DFT results

According to r2SCAN meta-GGA, TaSi4C5 (Imm2, no. 44) has a density of states within about 0.2 eV of the Fermi level of 0.179 states/eV per atom. At the r2SCAN meta-GGA level, TaNbC (P3m1) (-0.75% biaxial strain in the (0001) plane) shows a density of states within about 0.2 eV of the Fermi level of 0.247 states/eV per atom. According to rSCAN, CrTaC2 (P4/mmm) has a density of states within about 0.2 eV of the Fermi level of 0.212 states/eV per atom, a mean Fermi velocity of 5.926 10⁵ m/s, a spin polarisation near the Fermi level of 21.00 % and a largest spin moment on one atom of 2.581 μB. At the DFT (PBEsol) level, ordered TiSi0.5Ge0.5 (Pmmm, no. 47) (-0.5% (001) biaxial strain) shows a density of states within about 0.2 eV of the Fermi level of 0.597 states/eV per atom, an energy relative to the unstrained cell of 0.531 meV/atom and a mean in-plane stress, positive in tension of -1.044 GPa. According to DFT (PBEsol), K4CuCrS4 (I222, no. 23) (+2% (001) biaxial strain) has a density of states within about 0.2 eV of the Fermi level of 0.517 states/eV per atom, a spin polarisation near the Fermi level of 100 %, a largest spin moment on one atom of 2.602 μB, an energy relative to the unstrained cell of 2.428 meV/atom and a mean in-plane stress, positive in tension of 0.780 GPa. According to r2SCAN meta-GGA, MoAl2 (I4/mmm, no. 139) has a density of states within about 0.2 eV of the Fermi level of 0.853 states/eV per atom and a mean Fermi velocity of 3.258 10⁵ m/s. At the r2SCAN meta-GGA level, ZrMoCN (P3m1, no. 156) (under uniaxial strain of -1.5% in the [0001] direction) shows a density of states within about 0.2 eV of the Fermi level of 0.638 states/eV per atom, a mean Fermi velocity of 3.178 10⁵ m/s, an energy relative to the unstrained cell of 1.004 meV/atom and a uniaxial stress, positive in tension of -2.294 GPa. According to DFT (PBEsol), MoRuCuAl6 (I4mm) has a density of states within about 0.2 eV of the Fermi level of 0.395 states/eV per atom. According to vdW-DF2, Ti2HfCN2 (P3m1, no. 156) (-1% (0001) biaxial strain) has a density of states within about 0.2 eV of the Fermi level of 0.411 states/eV per atom, an energy relative to the unstrained cell of 3.379 meV/atom and a mean in-plane stress, positive in tension of -4.916 GPa. According to revTPSS, Ta2NbN3 (P-6, no. 174) (biaxially strained by +2% in the (10-10) plane, cell otherwise fixed) (remark: doubtful: the average over energy may be far from the value at the Fermi level itself, and can even change the other way) has a density of states within about 0.2 eV of the Fermi level of 0.111 states/eV per atom. At the r2SCAN meta-GGA level, GaAs (P63/mmc) shows a density of states within about 0.2 eV of the Fermi level of 0.395 states/eV per atom, a mean Fermi velocity of 7.643 10⁵ m/s and an energy relative to the zinc blende structure of 438.1 meV/atom. According to r2SCAN meta-GGA, Ag3Bi (Pm-3m, no. 221) has a density of states within about 0.2 eV of the Fermi level of 0.291 states/eV per atom and a mean Fermi velocity of 11.03 10⁵ m/s.